We ran r2SCAN+rVV10 on HgBeCrF4 in P42/mmc and found that its density is 4.39 g/cm³, its energy above competing phases is 128 meV/atom and its cohesive energy is 4.28 eV/atom.
We ran r²SCAN on NaMnInS3 in No. 160 and found that its density is 3.78 g/cm³, its energy above competing phases is 9 meV/atom and its cohesive energy is 3.70 eV/atom.